Computed values

[r²SCAN] Ti3MoSi2 (Cmmm): a = 4.132 Å, cell parameter along the b axis = 12.41 Å, lattice parameter c = 3.486 Å, crystal density = 5.493 g/cc, mean nearest-neighbor separation = 2.650 Å